DFT results

Formula, Theory, Remark, Reaction energy at infinite separation of the adsorbed species [eV]
reaction of adsorbed NH3 with adsorbed chlorine to form adsorbed NH2 and adsorbed HCl on Al/Cu-terminated θ-CuAl2(101), r2SCAN+rVV10//rev-vdW-DF2, not checked against measurements, 1.36